Crystal  Space group  System  Method  mh* (harmonic average over directions) [m0]  Strain energy [meV per atom]  Uniaxial stress σ (positive in tension) [GPa]
Al8P3As5  Pm  -1.2% uniaxial strain along [001]  PBEsol  0.281  1.297  -1.536